When a Ga atom (bonded to 4 O; 2.81 Å from the defect) at interstitial H (charge +1; as a hydroxyl; nearest metals Zn at 2.3 Å, Zn at 2.6 Å, Zn at 2.6 Å, Zn at 2.7 Å and Ga at 2.8 Å) in amorphous InGaZnO4 is calculated with DFT (r2SCAN) (remark: such values missed their lab check; a learned potential made the glass), the ⁷¹Ga QCC (C_Q) is 10.0 MHz and the quadrupolar asymmetry parameter ηQ is 0.58. We ran LAK on r2SCAN geometries on a Ga atom (bonded to 4 O; 3.49 Å from the defect) at an O vacancy (charge 0; the missing O was bonded to 3 Ga; nearest metals Ga at 1.5 Å, Ga at 1.6 Å, Ga at 2.2 Å, Ga at 3.4 Å and Ga at 3.5 Å) in amorphous Ga2O3 (remark: such values missed their lab check; a learned potential made the glass; the sign means little, as η is near 1) and found that its ⁷¹Ga QCC (C_Q) is 13.3 MHz.